{"compound": "m-ZrO₂ (1̄01) slab in vacuum (P21/c, 8 cation layers)", "system": "at -3% biaxial strain, bare", "method": "r2SCAN+rVV10", "remark": "the same calculation in HSE06 missed its lab check; the k-mesh can miss a band edge", "bulk-referenced ionization potential (average of the two surfaces) [eV]": 6.82}
{"compound": "m-Hf₀.₅Zr₀.₅O₂ (001) slab in vacuum (P21/c, 6 cation layers)", "system": "Hf and Zr in alternate planes, with 3 H2O taken up on each face per 27 Å² cell", "method": "HSE06 on r2SCAN+rVV10 geometries", "remark": "not checked against measurements; some molecules are loosely bound and turn easily; sensitive to the arrangement of H; the k-mesh can miss a band edge", "E_vac − E_VBM at the surface with the higher E_vac [eV]": 6.67, "ionization energy of the surface with the lower vacuum level [eV]": 6.43, "electron affinity Eea of the termination with the higher vacuum energy [eV]": 1.19, "electron affinity Eea of the termination with the lower vacuum energy [eV]": 0.95, "computed band gap (counting any surface states) [eV]": 5.48}
{"compound": "vacuum-separated HfO₂ (112) slab containing 8 cation planes and constructed from the tetragonal structure (space group P42/nmc)", "system": "indexed on a 3.6 × 3.6 × 5.2 Å cell, with 1 NH3 taken up on each face per 36 Å² cell", "method": "r2SCAN+rVV10", "remark": "not checked against measurements; it may have no barrier to the lower form; sensitive to the arrangement of H; only metastable; the k-mesh can miss a band edge", "average ionization potential of the two surfaces [eV]": 6.04, "electron affinity E_vac − EC (avg. of both sides) [eV]": 2.29, "computed band gap (counting any surface states) [eV]": 3.75}